Calculated properties

When calcium- and hafnium-codoped wurtzite GaN, with 8.33% and 8.33% of cation sites occupied, respectively ((0001) epitaxial film, -2% biaxial strain, alloy modeled by one Ga40Ca4Hf4N48 SQS, polarization reversal of 48 formula units along the lowest path found without constraints) is calculated with LDA (remark: not checked against measurements), the ΔEsw (switching barrier) is 109.4 meV per formula unit.
We ran RPBE-D3(0) on r²SCAN+rVV10 geometries on one C atom on free-standing monolayer h-BN with a vacancy cluster of one B and its three nearest neighbours (remark: r2SCAN+rVV10 missed the one such barrier measured; bonds of the sheet break open; the top is no saddle, but the path's highest minimum; only between two bound sites, not for getting free; leaving the opening costs more; partly strain, at r2SCAN+rVV10's lattice constant) and found that its permeation barrier across the sheet relative to the landing site is 0.00 eV.